Computed values

amorphous InGaZnO4 (cooled at 270 K/ps), O atom (bonded to 2 In, 1 Ga and 1 Zn; to 2 In and 1 Zn without the defect; 3.88 Å from the defect) at an O vacancy (charge 0; the missing O was bonded to 2 In and 1 Zn; nearest metals Zn at 1.7 Å, In at 1.9 Å, In at 2.4 Å, Zn at 2.9 Å and Zn at 3.1 Å) by LAK on r²SCAN geometries (remark: such values missed their lab check; a learned potential made the glass) -> oxygen-17 quadrupolar coupling C_Q -2.00 MHz